First-principles data

r2SCAN run on SrPtWO₆ (P312), V_O (q = 0), relative to the pure elements, supercell of 27 atoms finished: E_f = 2.36 eV
PBEsol run on Ru3Rh2Co5 (P3m1), Au substituting for Co (site 3 of 5), 6.67% Au finished: near-Fermi-level density of states (DOS, window half-width ≈ 0.4 eV) = 1.203 states/eV per atom, degree of spin polarisation around EF = -4.12 %, total magnetization of the cell = 19.23 Bohr magnetons, largest atomic spin magnetic moment = 1.748 Bohr magnetons
PET-MAD-S 1.6 (machine-learned potential) run on ordered Sr₀.₅Ca₀.₅Sn₃ (R-3m) finished: arithmetic mean of the Voigt and Reuss shear moduli = 15.00 GPa, Hill-averaged Young's modulus = 39.18 GPa, elastic stiffness constant C11 = 59.80 GPa, elastic stiffness constant C12 = 22.10 GPa, elastic stiffness constant C13 = 24.01 GPa, elastic stiffness constant C33 = 45.06 GPa
vdW-DF-C09 run on (11-20)-oriented LaZrNi₂Ge₂ surface (P-3m1), film 8.3 angstroms in thickness (remark: doubtful: it includes the strain energy of another functional's geometry) finished: surface energy σ = 1.95 J m-2
LDA run on cesium lead iodide (Cmcm), I_Pb (q = 0), relative to the pure elements, supercell of 30 atoms (remark: doubtful: it includes the strain energy of another functional's geometry) finished: E_f = 1.94 eV
PBEsol0 run on MgSc₂VO₆ (P1), neutral vanadium self-interstitial, 30-atom supercell finished: calculated widest DOS gap near the Fermi level EF = 3.310 eV, calculated E_LUMO − E_HOMO = 3.310 eV, total magnetization of the cell = 6 Bohr magnetons, largest atomic spin magnetic moment = 1.599 Bohr magnetons
AM05 run on Ti₃Ir₃SiGe₂ (P-62m) finished: near-Fermi-level density of states (DOS, window half-width ≈ 0.4 eV) = 0.706 states/eV per atom
PET-MAD-S 1.6 (machine-learned potential) run on (11-20)-oriented barium hexafluorotitanate surface (R-3m), film 14.8 angstroms in thickness finished: surface energy σ = 0.28 J m-2
PET-MAD-S 1.6 (machine-learned potential) run on Ag₂HgSiS₃Se (Cm) finished: bulk modulus = 50 GPa
HSE06 run on BaPd₃Ga₄ (P4/mmm), V_Ga (q = 0), 32-atom supercell finished: near-Fermi-level density of states (DOS, window half-width ≈ 0.4 eV) = 0.364 states/eV per atom
PBEsol run on orthorhombic beryllium silicon nitride (Pna2₁), Rh_Si, on 1 of 8 sublattice sites finished: total magnetization of the cell = 1 Bohr magnetons, largest atomic spin magnetic moment = 0.396 Bohr magnetons
PET-MAD-S 1.6 (machine-learned potential) run on Hf₂IrSi₂ (Immm) finished: formation energy from the elements = -0.98 eV atom⁻¹
SCAN+rVV10 run on TaVSi₂As₂ (P4mm), Cr_V, on 1 of 4 sublattice sites finished: near-Fermi-level density of states (DOS, window half-width ≈ 0.4 eV) = 0.270 states/eV per atom, degree of spin polarisation around EF = 10.38 %, total magnetization of the cell = 1.407 Bohr magnetons, largest atomic spin magnetic moment = 1.770 Bohr magnetons
PET-OMat-S (machine-learned potential) run on Sc₅Ru₄Pt (P4/mmm) finished: bulk modulus = 138 GPa
BEEF-vdW run on TiTaWAl (F-43m), Zr_Ti, on 1 of 8 sublattice sites finished: substitution energy = 0.40 eV
HSE06 run on (001)-oriented PtCu₂ surface (I4₁/amd), film 16.7 angstroms in thickness finished: near-Fermi-level density of states (DOS, window half-width ≈ 0.2 eV) = 0.286 states/eV per atom